Simulation summary

Within HSE06 (partly with r2SCAN force constants) + T-matrix and Boltzmann transport, interstitial Cl in 4H-SiC in P63mc (4H polytype, charge +1, no free-carrier scattering, 1e20 defects/cm³) (remark: the same calculation in r2SCAN missed its lab check on dopants that give free carriers; the defect's scattering is probably a little low) is found to have an average phonon-defect relaxation rate 1/τ at 2 THz, force-constant change only of 0.054 ns⁻¹, an average phonon-defect relaxation rate 1/τ at 3 THz, force-constant change only of 0.31 ns⁻¹, an average phonon-defect relaxation rate 1/τ at 4 THz, force-constant change only of 1.2 ns⁻¹, an average phonon-defect relaxation rate 1/τ at 6 THz, force-constant change only of 11 ns⁻¹, an average phonon-defect relaxation rate 1/τ at 8 THz, force-constant change only of 97 ns⁻¹ and an average phonon-defect relaxation rate 1/τ at 12 THz, force-constant change only of 96 ns⁻¹.
Se on O's site in ZnInGaO4 in R3m (ordered model, (1 Ga + 3 Zn)-coordinated O site, neutral, 1e20 defects/cm³) was studied in r2SCAN + T-matrix and Boltzmann transport (remark: this method missed its lab check; the real, disordered material conducts heat much less well), where its average phonon-defect relaxation rate 1/τ at 0.5 THz, force-constant change only equals 0.0059 ns⁻¹ and its average phonon-defect relaxation rate 1/τ at 1.5 THz, force-constant change only equals 1.4 ns⁻¹.